Simulation summary

the gas-phase dissociative electron attachment e⁻ + CdBr2 → CdBr + Br⁻
functional: ωB97M-V//ωB97X-D3(BJ)
remark: not checked against measurements
thermochemical threshold E_th(0 K): 0.19 eV

P substituting for Si at the Σ5 (310)[001] symmetric tilt grain boundary in fluorite CoSi2, 1.12 solutes per nm² of boundary
functional: RPBE
remark: not checked against measurements; a lower structure may exist
E_seg at the most stable site vs. the same site type in bulk CoSi₂ (negative if bound): -0.56 eV

amorphous HfO₂ surface bearing 6.7 OH groups per nm², tetrakis(dimethylamido)hafnium adsorbed, lateral cell area 1.19 nm², under 10 Pa of gas
functional: transition-state theory on optB88-vdW//r²SCAN+rVV10
remark: not checked against measurements; includes a rearrangement of the surface; one patch of a glass that a learned potential made
log10 of the equilibrium site occupancy (fraction of sites) by the intact molecule at 250 °C, neglecting reactions: -0.8

Ge(110) surface with H termination, reaction H* + H* → H2(g) (recombinative desorption) at two bonded surface atoms (Ge-H and Ge-H), surface cell area 1.36 nm²
functional: transition-state theory on HSE06-D3(BJ)//r²SCAN+rVV10 with a ωB97M-V cluster correction
remark: r2SCAN+rVV10 missed its lab check on barriers
log10(k/s⁻¹) at 300 °C: -10.7
log10(k/s⁻¹) at 400 °C: -7.1
log10(k/s⁻¹) at 500 °C: -4.3

polar orthorhombic Hf₀.₅Zr₀.₅O₂ (space group 29) with a cation-site Ge fraction of 18.8%, stress-free, Hf₁₃Zr₁₃Ge₆O₆₄ SQS supercell, one configuration
functional: DFT (PBEsol)
remark: not checked against measurements; the polar phase is strongly distorted; the cell is held, and may deform if free
mean optical dielectric constant: 5.18

splitting of SiCl₂OH* into SiCl₂* and OH* on the Mo₃Si(110) surface with silicon as the outermost layer
functional: harmonic transition-state theory on rev-vdW-DF2
remark: this method missed its lab check on barriers
log10 of the forward rate constant in s⁻¹ at 200 °C: 6.2
log10 of the forward rate constant in s⁻¹ at 300 °C: 7.3
log10 of the forward rate constant in s⁻¹ at 400 °C: 8.1
log10(k_rev/s⁻¹) at 300 °C, per site at unit coverages: 9.9

clean W(110), MoOCl4 adsorbed on a full inhibitor layer of butanal (bound by butanal → C4H7O* + ½ H2; 4.0 per nm²), less one molecule per cell,, 1.48 nm² surface unit cell
functional: transition-state theory on rev-vdW-DF2//r²SCAN+rVV10
remark: not checked against measurements; with estimated vibrations
activation energy of non-dissociative desorption at 400 °C (Arrhenius): 3.10 eV
log10 of the molecular desorption rate constant in s⁻¹ at 250 °C: -11.9
log10 of the molecular desorption rate constant in s⁻¹ at 400 °C: -5.2
log10 of the molecular desorption rate constant in s⁻¹ at 550 °C: -1.0

Si dangling orbital (•Si≡Ge2O) in the near-interface region of HfO₂/SiO₂ on (001)-oriented Si₀.₇₅Ge₀.₂₅ strained to the Si lattice, 0.4 Å into the Si0.75Ge0.25 from interface 4, the lower (001) face of Si0.75Ge0.25 against SiO2, total charge 0, reaction: Si-H + NH3 → Si-NH2 + H2
functional: HSE06 hybrid DFT
remark: one path at one site in one model; the molecule starts bonded to another atom; not checked against measurements
activation energy of the forward reaction: 2.73 eV

otherwise bare Si(001)-(2×1), reaction SiH2* → SiH* + H* (decomposition of an adsorbed fragment; the group's H moves to a surface Si atom that is two bonds from its site) bridging the two atoms of one dimer (Ge and Ge), surface cell area 2.36 nm²
functional: HSE06-D3(BJ)//r²SCAN+rVV10
remark: not checked against measurements; the path was followed in a higher electronic state
reaction energy: 0.04 eV

amorphous TiO₂ surface bearing 4.1 OH groups per nm², reaction O-H* + Ru(tmm)(CO)3 → O-Ru(CO)3(tmm·H)* (Ru(tmm)(CO)3 = tricarbonyl(trimethylenemethane)ruthenium) at a full inhibitor layer of ethanol (bound by EtOH + OH* → C2H5O* + H2O; 4.1 per nm²), less one molecule per cell,, lateral cell area 1.46 nm², under 10 Pa of gas
functional: transition-state theory on HSE06-D3(BJ)//r²SCAN+rVV10
remark: not checked against measurements; one patch of a glass that a learned potential made; with estimated vibrations
Arrhenius activation energy at 250 °C, relative to the adsorbed state: 1.49 eV
log10 of the first-order rate constant for reaction of the adsorbed species, in s⁻¹, at 250 °C: -1.8
base-10 logarithm of the reverse rate coefficient in s⁻¹ at 250 °C: 2.0
log10 of the forward turnover frequency in s⁻¹ at 250 °C, neglecting the reverse reaction: -9.1

bare Ru(0001) vs. methylated amorphous SiO₂ standing in for SiOCH, σ(Si-CH₃) = 2.8 nm⁻², σ(OH) = 1.4 nm⁻², initial uptake of tricarbonyl(trimethylenemethane)ruthenium after the inhibitor pentanenitrile (100 Pa; a layer with a one-molecule gap in each cell wherever it stays), under 10 Pa of precursor
functional: transition-state theory on rev-vdW-DF2//r²SCAN+rVV10 (no better than guessing on published processes)
remark: this method missed its lab check on sticking probabilities; first steps on ideal surfaces, not a film's selectivity; one patch of a glass that a learned potential made; the limits are for a further step that takes 1 s or no time; the slab may have a lower form; this approach missed its lab check on selectivity; uptake on Ru(0001) may be too high; uptake on SiOCH may be too low
lower limit of log10 r_uptake(Ru(0001)) − log10 r_uptake(SiOCH) at 250 °C: 9.9
lower limit of log10 r_uptake(Ru(0001)) − log10 r_uptake(SiOCH) at 350 °C: 9.0
upper bound of log_10(r_Ru(0001)/r_SiOCH), r = uptake rate, at 250 °C: 12.3
upper bound of log_10(r_Ru(0001)/r_SiOCH), r = uptake rate, at 350 °C: 13.1

aqueous cleavage of the P-O bond of [PH(O)2-OCH2CH3]⁻ by acid hydrolysis with H3O⁺, 3 extra explicit H2O, [etchant] = 1 M, direct route, no adduct
functional: LC-ωPBE-D3(BJ)/SMD//B3LYP-D4
remark: this method missed its lab check
activation free energy at 25 °C (largest rise from the reactants or any earlier minimum): 113.6 kJ/mol
lg(k/s⁻¹) per bond from Eyring theory at 25 °C and c(etchant) = 1 mol/L: -7.1